Simulation summary

## PtTiTe₃S in P3m1
HSE06+D3(BJ) results
theoretical bandgap: 0.00 eV

## Zr2VCr in R-3m
HISS results
theoretical bandgap: 0.00 eV

## Na₂LaBiTe₄ in P2/m
DD-r2SCANH results
theoretical bandgap: 2.07 eV

## PbCdSTe in R3m
evGW0@PBEsol results
theoretical bandgap: 1.45 eV

## V₃Mo₃Si₂ in R32
hybrid DFT (HSE06) results
theoretical bandgap: 0.00 eV

## InGa2NSb2 in Cm
HSE03 results
theoretical bandgap: 0.00 eV

## ScInGa2N4 in P2/m, +1% uniaxial strain along [001]
DFT (PBEsol) results
theoretical bandgap: 0.75 eV

## Sb₂S₂Te in R-3m, +1.5% biaxial strain in the (0001) plane, other dimensions held
r2SCAN+D4 results
theoretical bandgap: 0.86 eV